{"formula": "SH/H-terminated Ge(100)-(2×1) (one of each per dimer, all SH on the same side of the dimer row)", "case": "N atom (in C6H18HfN3; bonded to 2 C and Hf; one of 3 alike) of the adsorbed product of the step S-H* + Hf(NMe2)4 → S-Hf(NMe2)3* + HNMe2, coverage 0.78 × 10¹⁴ cm⁻²", "xc": "r2SCAN ΔSCF on r2SCAN+rVV10 geometries", "remark": "its lab check passed, but had no case like this; the product may have lower forms", "N 1s binding energy (referenced to the vacuum level of the adsorbate-free surface, calibrated to one measured line) [eV]": 402.91}
{"formula": "hydroxylated (0001) slab of wurtzite ZnO (bridging OH: 5.6 nm⁻²)", "case": "N atom (bonded to 3 Si, and to Zn of the surface) of intact adsorbed trisilylamine, coverage 0.92 × 10¹⁴ cm⁻²", "xc": "r2SCAN ΔSCF on r2SCAN+rVV10 geometries", "remark": "its lab check passed, but had no case like this; the slab has an unscreened polarization field; the slab's own field lowers the top's lines by roughly 0.2 eV against the substrate's; at best metastable, as a reacted form is lower; a bond of the surface opens", "N 1s binding energy (referenced to the vacuum level of the adsorbate-free surface, calibrated to one measured line) [eV]": 401.09}
{"formula": "bare AlN(10-10)", "case": "surface N atom (bonded to Al, and to C of the adsorbate; 1.9 Å above the adsorbate-free surface's top heavy atom) beside reacted W(CO)6 (split into C6O5W (on Al and N) and O (on Al)), coverage 1.08 per nm²", "xc": "PBEsol ΔSCF on r2SCAN+rVV10 geometries", "remark": "its lab check passed, but had no case like this; other products may be lower", "N 1s binding energy (referenced to the vacuum level of the adsorbate-free surface, calibrated to one measured line) [eV]": 403.21, "ΔEB(N 1s) relative to the substrate line [eV]": 1.85}
{"formula": "bare β-Si3N4(0001)", "case": "surface N atom (bonded to 2 Si, and to C of the adsorbate; 0.2 Å below the adsorbate-free surface's top heavy atom) beside reacted hexafluorobutadiene (split into C2F3 (on N and Si), C2F2 (on N and Si) and F (on Si)), coverage 0.67 per nm²", "xc": "r2SCAN ΔSCF on r2SCAN+rVV10 geometries", "remark": "its lab check passed, but had no case like this; the surface is metastable, as it has a lower form; other products may be lower; less sure, as electrons probably drifted into a level that the hole pulls down", "N 1s binding energy (referenced to the vacuum level of the adsorbate-free surface, calibrated to one measured line) [eV]": 405.36, "ΔEB(N 1s) relative to the substrate line [eV]": 2.73, "core-hole screening contribution to the N 1s BE shift relative to the substrate signal [eV]": -0.17}
{"formula": "SiO2 (amorphous, 4.1 surface OH per nm²)", "case": "N atom (in a molecule with no bond to the surface; bonded to 2 H and C; accepting an H bond from O, donating 2 H bonds to O) of intact adsorbed tBuNH2, coverage 0.69 × 10¹⁴ cm⁻²", "xc": "HSE06 ΔSCF on r2SCAN+rVV10 geometries", "remark": "its lab check passed, but had no case like this; one small patch, and a learned potential made the glass; the surface is metastable, as it has a lower form; at best metastable, as a reacted form is lower", "N 1s binding energy (referenced to the vacuum level of the adsorbate-free surface, calibrated to one measured line) [eV]": 404.84}
{"formula": "amorphous HfO2 between TiN(001) electrodes", "case": "N atom (bonded to 6 Ti at 2.06 to 2.13 Å; 3.5 Å from the defect's centre; 2.1 Å into the electrode from the electrode's outer plane) at interstitial H (3.2 Å into the electrode from the electrode's outer plane) in a stack", "xc": "PBEsol ΔSCF on r2SCAN geometries", "remark": "atoms' shifts narrowly missed their lab check; one small model of the interface; the stack has a lower, rebuilt form", "N 1s core-electron binding energy (CEBE) from the Fermi level, with one-line calibration to experiment [eV]": 397.57, "ΔBE of N 1s (reference: mean line inside the electrode, defect absent) [eV]": 0.21, "ΔE_init(N 1s) relative to the mean binding energy inside the electrode of the defect-free cell [eV]": 0.15, "screening term of ΔBE(N 1s) vs. avg. BE inside the electrode without the defect [eV]": 0.06}
{"formula": "bare Al(111) surface", "case": "N atom (in H3N2; bonded to H and N, and to 2 Al of the surface) of the adsorbed product of the step N2H4 → NHNH2* + H* (N2H4 dissociates at a bond to H), coverage 0.91 × 10¹⁴ cm⁻²", "xc": "RPBE ΔSCF on r2SCAN+rVV10 geometries", "remark": "its lab check passed, but had no case like this; the product may have lower forms", "EB(N 1s) (EF = 0, calibrated to one experimental line) [eV]": 399.86}
{"formula": "clean GaN(10-10)", "case": "surface N atom (bonded to 3 Ga, and to B of the adsorbate; level with the adsorbate-free surface's top heavy atom) beside intact adsorbed BF3, coverage 1.01 × 10¹⁴ cm⁻²", "xc": "r2SCAN ΔSCF on r2SCAN+rVV10 geometries", "remark": "its lab check passed, but had no case like this; partly dissociated, with a bond stretched by over 18%", "N 1s binding energy (referenced to the vacuum level of the adsorbate-free surface, calibrated to one measured line) [eV]": 402.34, "ΔEB(N 1s) relative to the substrate line [eV]": 0.55, "initial-state component of the N 1s binding energy shift with respect to the substrate line [eV]": 0.12, "core-hole screening contribution to the N 1s BE shift relative to the substrate signal [eV]": 0.43}
{"formula": "fluorinated (-111) surface of monoclinic HfO2 with 18.3 F atoms per nm²", "case": "N atom (bonded to 2 C and Sn; one of 2 alike) of intact adsorbed Sn(NMe2)4, coverage 0.76 × 10¹⁴ cm⁻²", "xc": "PBEsol ΔSCF on r2SCAN+rVV10 geometries", "remark": "its lab check passed, but had no case like this; the surface is metastable, as it has a lower form; a bond of the surface opens", "N 1s binding energy (referenced to the vacuum level of the adsorbate-free surface, calibrated to one measured line) [eV]": 405.71}
{"formula": "OH/H-terminated Si(100)-(2×1) (one of each per dimer, all OH on the same side of the dimer row)", "case": "N atom (in a molecule with no bond to the surface; bonded to 3 H; accepting an H bond from O, donating an H bond to O) of intact adsorbed NH3, coverage 0.85 × 10¹⁴ cm⁻²", "xc": "r2SCAN ΔSCF on r2SCAN+rVV10 geometries", "remark": "the surface is metastable, as it has a lower form", "N 1s binding energy (referenced to the vacuum level of the adsorbate-free surface, calibrated to one measured line) [eV]": 404.19}
{"formula": "clean InP(110)", "case": "N atom (bonded to 2 C and Si, and to In of the surface) of intact adsorbed SiMe2(NMe2)2, coverage 0.68 × 10¹⁴ cm⁻²", "xc": "PBEsol ΔSCF on r2SCAN+rVV10 geometries", "remark": "its lab check passed, but had no case like this", "N 1s binding energy (referenced to the vacuum level of the adsorbate-free surface, calibrated to one measured line) [eV]": 404.15}
{"formula": "bare NiSi(010), in the setting Pnma, whose b is the shortest axis", "case": "N atom (in C3H10NSi; bonded to H and Si, and to Si of the surface) of reacted SiMe3(NHSiMe3) (split into C3H9Si (on Si) and C3H10NSi (on Si)), coverage 0.44 per nm²", "xc": "RPBE ΔSCF on r2SCAN+rVV10 geometries", "remark": "its lab check passed, but had no case like this; the thin slab distorts; the surface is metastable, as it has a lower form; other products may be lower", "EB(N 1s) (EF = 0, calibrated to one experimental line) [eV]": 397.24}
{"formula": "HfO2 on (001)-oriented Si", "case": "added N atom (bonded to 2 H at 1.01 to 1.02 Å and 1 Si at 1.73 Å; 0.7 Å into the amorphous HfO2 from the interface) at a Si dangling bond (backed by two Si and one O) with added NH2 (charge 0; 0.4 Å into the amorphous HfO2 from the interface) in a stack", "xc": "r2SCAN ΔSCF on HSE06 geometries", "remark": "atoms' shifts narrowly missed their lab check; one small model of the interface", "Si-VBM-referenced N 1s binding energy Eb with single-line calibration to experiment [eV]": 397.93}
{"formula": "bare Co(0001) surface", "case": "N atom (in C6H18N3Ti; bonded to 2 C and Ti, and to Co of the surface) of the adsorbed product of the step Ti(NMe2)4 → Ti(NMe2)3* + NMe2*, coverage 1.19 × 10¹⁴ cm⁻²", "xc": "r2SCAN ΔSCF on r2SCAN+rVV10 geometries", "remark": "its lab check passed, but had no case like this; the product may have lower forms", "EB(N 1s) (EF = 0, calibrated to one experimental line) [eV]": 398.27}
{"formula": "Al2O3 (amorphous, 7.2 surface OH per nm²)", "case": "N atom (bonded to 2 C and Zr, and to Al of the surface) of intact adsorbed ZrCp(NMe2)3, coverage 0.45 × 10¹⁴ cm⁻²", "xc": "PBEsol ΔSCF on r2SCAN+rVV10 geometries", "remark": "its lab check passed, but had no case like this; one small patch, and a learned potential made the glass; the surface is metastable, as it has a lower form; at best metastable, as a reacted form is lower; a bond of the surface opens", "N 1s binding energy (referenced to the vacuum level of the adsorbate-free surface, calibrated to one measured line) [eV]": 403.69}
{"formula": "bare Ru(0001) surface", "case": "N atom (bonded to 2 C and Zr, and to Ru of the surface; one of 2 alike) of intact adsorbed ZrCp(NMe2)3, coverage 0.99 × 10¹⁴ cm⁻²", "xc": "PBEsol ΔSCF on r2SCAN+rVV10 geometries", "remark": "its lab check passed, but had no case like this; partly dissociated, with a bond stretched by over 18%", "EB(N 1s) (EF = 0, calibrated to one experimental line) [eV]": 398.76}
{"formula": "hydroxylated anatase TiO2(001), with 4.7 terminal OH per nm²", "case": "N atom (in C8H26N4Zr; bonded to 2 C and Zr; one of 2 alike) of reacted Zr(NMe2)4 (turned into C8H26N4Zr (with H2 from the slab, on O)), coverage 0.78 per nm²", "xc": "HSE06 ΔSCF on r2SCAN+rVV10 geometries", "remark": "its lab check passed, but had no case like this; the real surface's full reconstruction is left out; other products may be lower", "N 1s binding energy (referenced to the vacuum level of the adsorbate-free surface, calibrated to one measured line) [eV]": 403.19}
{"formula": "hydroxyl-covered monoclinic ZrO2(001) with a bridging OH density of 7.5 × 10¹⁴ cm⁻²", "case": "N atom (in C8H24N4Ta; bonded to 2 C and Ta, and to Zr of the surface; one of 2 alike) of the adsorbed product of the step O-H* + Ta(NMe2)5 → O-Ta(NMe2)4* + HNMe2, coverage 0.93 × 10¹⁴ cm⁻²", "xc": "r2SCAN ΔSCF on r2SCAN+rVV10 geometries", "remark": "its lab check passed, but had no case like this; the product may have lower forms", "N 1s binding energy (referenced to the vacuum level of the adsorbate-free surface, calibrated to one measured line) [eV]": 402.63}
{"formula": "TiN(111) slab capped by a complete layer of NH in place of the next N plane", "case": "surface N atom (bonded to 3 Ti, and to Zn of the adsorbate; level with the adsorbate-free surface's top heavy atom) beside the adsorbed product of the step N-H* + ZnEt2 → N-ZnEt* + C2H6, coverage 1.08 × 10¹⁴ cm⁻²", "xc": "RPBE ΔSCF on r2SCAN+rVV10 geometries", "remark": "its lab check passed, but had no case like this; an idealized termination; the product may have lower forms", "EB(N 1s) (EF = 0, calibrated to one experimental line) [eV]": 396.05, "ΔEB(N 1s) relative to the substrate line [eV]": -1.17}
{"formula": "bare Ir(111) surface", "case": "N atom (in a molecule with no bond to the surface; bonded to 2 C and Si) of intact adsorbed SiH3(NiPr2), coverage 0.98 × 10¹⁴ cm⁻²", "xc": "r2SCAN ΔSCF on r2SCAN+rVV10 geometries", "remark": "its lab check passed, but had no case like this; at best metastable, as a reacted form is lower", "EB(N 1s) (EF = 0, calibrated to one experimental line) [eV]": 397.35}
{"formula": "hydroxylated cubic bixbyite Y2O3(111) (3.1 bridging OH/nm²)", "case": "N atom (in C6H18N3Ti; bonded to 2 C and Ti, and to Y of the surface; one of 2 alike) of the adsorbed product of the step O-H* + Ti(NMe2)4 → O-Ti(NMe2)3* + HNMe2, coverage 0.52 × 10¹⁴ cm⁻²", "xc": "PBEsol ΔSCF on r2SCAN+rVV10 geometries", "remark": "its lab check passed, but had no case like this; the product may have lower forms", "N 1s binding energy (referenced to the vacuum level of the adsorbate-free surface, calibrated to one measured line) [eV]": 402.39}
{"formula": "bare Cu(111) surface", "case": "N atom (bonded to 3 C and Al) of intact adsorbed AlH3(NEtMe2), coverage 1.14 × 10¹⁴ cm⁻²", "xc": "RPBE ΔSCF on r2SCAN+rVV10 geometries", "remark": "its lab check passed, but had no case like this; at best metastable, as a reacted form is lower; the hole is probably overscreened in this small cell", "EB(N 1s) (EF = 0, calibrated to one experimental line) [eV]": 401.30}
{"formula": "a-Al2O3/a-InGaZnO4 stack", "case": "added N atom (bonded to 1 H at 1.03 Å, 1 Ga at 1.92 Å, 1 Zn at 2.02 Å and 2 Al at 2.08 to 2.20 Å; 0.3 Å into the amorphous InGaZnO4 from the interface) at N on O's site with added H (charge 0; 0.7 Å into the amorphous InGaZnO4 from the interface) in a stack", "xc": "HSE06 ΔSCF", "remark": "atoms' shifts narrowly missed their lab check; one small model of the interface; includes a wider rearrangement of the stack", "N 1s core-level binding energy referenced to the a-InGaZnO4 VBM (calibrated against one experimental line) [eV]": 394.69}
{"formula": "InGaZnO4 (amorphous, 6.9 surface OH per nm²)", "case": "N atom (in a molecule with no bond to the surface; bonded to 2 C and Si; accepting an H bond from O) of intact adsorbed SiH3(NiPr2), coverage 0.86 × 10¹⁴ cm⁻²", "xc": "r2SCAN ΔSCF on r2SCAN+rVV10 geometries", "remark": "its lab check passed, but had no case like this; one small patch, and a learned potential made the glass; the surface is metastable, as it has a lower form", "N 1s binding energy (referenced to the vacuum level of the adsorbate-free surface, calibrated to one measured line) [eV]": 403.34}
{"formula": "bare zinc-blende ZnS(110)", "case": "N atom (bonded to 2 C, and to Zn of the surface) of intact adsorbed pyridine, coverage 0.82 × 10¹⁴ cm⁻²", "xc": "PBEsol ΔSCF on r2SCAN+rVV10 geometries", "remark": "its lab check passed, but had no case like this; less sure, as electrons probably drifted into a level that the hole pulls down", "N 1s binding energy (referenced to the vacuum level of the adsorbate-free surface, calibrated to one measured line) [eV]": 405.24}
{"formula": "bare bixbyite In2O3(111)", "case": "N atom (bonded to 2 C and Si, and to In of the surface; one of 2 alike) of intact adsorbed SiMe2(NMe2)2, coverage 0.56 per nm²", "xc": "r2SCAN ΔSCF on r2SCAN+rVV10 geometries", "remark": "its lab check passed, but had no case like this", "N 1s binding energy (referenced to the vacuum level of the adsorbate-free surface, calibrated to one measured line) [eV]": 404.87}
{"formula": "a-Al2O3/a-In3GaZn2O8 stack", "case": "added N atom (bonded to 1 O at 1.47 Å and 3 In at 2.17 to 2.19 Å; 7.0 Å into the amorphous In3GaZn2O8 from the interface) at an O vacancy with added N (charge +1; 7.0 Å into the amorphous In3GaZn2O8 from the interface) in a stack", "xc": "PBEsol ΔSCF on HSE06 geometries", "remark": "atoms' shifts narrowly missed their lab check; one small model of the interface; includes a wider rearrangement of the stack", "N 1s core-level binding energy referenced to the a-In3GaZn2O8 VBM (calibrated against one experimental line) [eV]": 396.88}